Computed values

With HSE, we obtain for F4 Fe1 Li1 (space group Cmmm, No. 65) (uniaxial [100] strain of +0.8%) a lattice constant a of 6.447 Å, a lattice constant b of 6.777 Å, a lattice constant c of 3.058 Å, a density of 3.450 g/cm³, a mean distance to the nearest neighbour of 1.940 Å and a shortest distance from Fe to its first shell of neighbours of 1.880 Å.